First-principles data

crystal & system & method & remark & bond length F-N (to the surface) [Å] & height above the adsorbate-free surface's top heavy atom [Å] \\
\hline
(0001) face of beta-Si$_3$N$_4$ bearing 6.0 NH$_2$ and 6.0 NH species per square nanometre & F atom (bonded to N of the surface) of reacted F2 (split into FH2N (with NH2 from the slab, with no bond to the surface) and F (on Si)), adsorbate coverage of 0.67 per nm² & r²SCAN+rVV10 & other products may be lower & 1.45 & 1.7 \\